First-principles data

compound	space group	theory	result
cubic Fr₂HgSe (francium mercury selenide)	Fm3̄m	HSE06 hybrid DFT	computed least direct gap 2.49 eV; computed band gap with spin-orbit coupling 2.14 eV; computed least direct gap with spin-orbit coupling 2.25 eV
triclinic Zn₃Sb₂(NH₃)₁₂S₈·2NH₃	P1̄	r2SCAN+rVV10	bulk modulus 15 GPa
Y3RhSe2	Immm	r2SCAN meta-GGA	energy of formation -1.60 eV per atom
rhombohedral BaPb₂C₂O₆F₂	R3̄m	r2SCAN+rVV10	electrons per atom (filled shells, C 2p) 1.4; band centre from the valence band top (filled shells, C 2p) -5.84 eV; electrons per atom (filled shells, O 2p) 4.8; band centre from the valence band top (filled shells, O 2p) -3.14 eV; electrons per atom (filled shells, F 2p) 5.7; band centre from the valence band top (filled shells, F 2p) -2.56 eV
orthorhombic intermetallic Dy₃Zn₁₁	Immm	r2SCAN meta-GGA	permittivity at 633 nm (ε1) -9.3; permittivity at 633 nm (ε2) 21
tetragonal La₂Rh₃InGe₄ (lanthanum rhodium indium germanide)	P4̄m2	r2SCAN meta-GGA	energy of formation -0.81 eV per atom
Ti3NiRu2	P4/mmm	r2SCAN meta-GGA	mean interband ε2 from 800 to 2500 nm 31
hexagonal intermetallic Sc₂Ga	P6₃/mmc	r2SCAN meta-GGA	computed band gap 0.00 eV
tetragonal intermetallic Y₂ZrIr₄Ga₃	P4̄m2	r2SCAN meta-GGA	electrons per atom (filled shells, Ga 4s) 1.2; band centre from the Fermi level (filled shells, Ga 4s) -7.24 eV; electrons per atom (filled shells, Ga 4p) 2.3; band centre from the Fermi level (filled shells, Ga 4p) -3.29 eV
trigonal CaUNbO₆ (calcium uranium niobium oxide)	P3̄1c	HSE06 hybrid DFT	sizes of the largest moments within atomic spheres (U) 0.88 μB
tetragonal SrMnRhP₂ (strontium manganese rhodium phosphide)	I4̄m2	r2SCAN meta-GGA	energy of formation -0.98 eV per atom
hexagonal ScRh₆Sb₄ (scandium rhodium antimonide)	P6̄m2	r2SCAN meta-GGA	mean Bader basin volume (Sc) 12.6 Å³; mean Bader basin volume (Rh) 18.0 Å³; mean Bader basin volume (Sb) 18.7 Å³